DFT results

a free-standing (001) film of 4 cation layers cut from tetragonal (P42/nmc) ZrO2, indexed on a 3.6 × 3.6 × 5.2 Å cell, with 2 H2O taken up on each face per 26 Å² cell by r2SCAN on r2SCAN+rVV10 geometries (remark: the same calculation in r2SCAN+rVV10 missed its lab check; the film left that phase as it relaxed, and what it became depends on the search) => energy change from the bare film (per H2O taken up, negative if favorable) -1.264 eV
gaseous MoOCl(NEtMe), name: chloro(ethylmethylamido)oxomolybdenum by r2SCAN-D4//ωB97X-D3(BJ) (remark: not checked against measurements; a ground state's spin is unsure) => vertical ionization energy 7.46 eV, adiabatic ionization energy 7.11 eV, vertical electron affinity 0.98 eV, adiabatic electron affinity 1.14 eV
thiophene adsorbed on fluorinated α-Al2O3(0001), with 15.3 bridging F per nm², coverage 0.73 per nm², intact by r2SCAN+rVV10 => deformation energy of the surface 0.01 eV, deformation energy of the adsorbate 0.00 eV, interaction energy of the deformed adsorbate and surface -0.36 eV, nonlocal dispersion term of the adsorption energy -0.25 eV
gaseous Ga(NMe2)2, name: bis(dimethylamido)gallium by ωB97M-V without VV10//ωB97X-D3(BJ) (remark: not checked against measurements) => mean static electronic polarizability 16.3 Å³
gas-phase reaction Ge2H6 → GeH3 + GeH3 by CCSD(T)//PBE0-D3(BJ) => bond dissociation enthalpy at 298 K 293.6 kJ/mol
CF3C(O)CC(CF3)O* fragmentation step giving CC(CF3)O* + CF3CO* on an Ru(0001) slab by rev-vdW-DF2 (remark: this method missed its lab check) => activation barrier from the adsorbed reactant 0.66 eV
[Hf(C2F3O2)(OH)3(H2O)2] (solvent: water), distorted octahedral, singlet, ligand bound by 1 carboxyl O; ligand, in any protonation state: trifluoroacetate by B3LYP-D4/C-PCM with no outer waters => O-H bond length of the most positive H 0.971 Å, zero-point energy 294.3 kJ/mol, coordination number of Hf 6
InGaZnO4 (amorphous, quench rate = 270 K/ps), In atom (neighbours O at 2.04, 2.10, 2.15, 2.19 and 2.27 Å; nearest metal Ga at 3.21 Å), quenched structure 3, no defects by r2SCAN ΔSCF (remark: not checked against measurements; a learned potential made the glass) => core-level In 3d binding-energy shift (relative to its element's mean in the defect-free film) 0.46 eV